DFT results

Compound  System  Theory  Remark  Result
the reaction W(CH3)6* → W(CH3)5* + CH3* on W(110)  -  harmonic transition-state theory on optB88-vdW//rev-vdW-DF2  the same calculation in rev-vdW-DF2 missed its lab check on barriers  log10 k_fwd (s⁻¹) at 200 °C 11.2; log10 k_fwd (s⁻¹) at 300 °C 11.4; log10 k_fwd (s⁻¹) at 400 °C 11.4; log10(k_rev/s⁻¹) at 300 °C, per site at unit coverages -20.2; log10 of the fraction of gas-phase collisions with the surface that lead to reaction at 300 °C 0.0
the gas-phase ion-pair formation e⁻ + TaCl5(PH3) → TaCl5⁻ + PH3⁺ + e⁻  -  B2GP-PLYP-D3(BJ)//ωB97X-D3(BJ)  not checked against measurements  0 K thermochemical threshold energy 7.99 eV
Zn(acac)2 on the bare copper (111) surface  coverage 0.67 per nm², intact  r2SCAN+rVV10  -  deformation energy of the substrate 0.21 eV; molecular deformation energy on adsorption 1.72 eV; interaction energy (E_int) of the distorted fragments, adsorbate and surface -3.76 eV; change in nonlocal dispersion energy on adsorption -1.18 eV
amorphous InGaZnO4 (cooled at 270 K/ps)  O atom (bonded to 2 In and 1 Ga; 3.61 Å from the defect) at interstitial H (charge -1; as H on metal; nearest metals Zn at 1.7 Å, In at 1.8 Å, Zn at 2.9 Å, Ga at 3.2 Å and In at 3.4 Å)  DFT (r2SCAN)  such values missed their lab check; a learned potential made the glass; usually not the lowest form at this charge; includes a lasting rearrangement of the glass  C_Q(¹⁷O) 5.38 MHz; EFG tensor asymmetry 0.36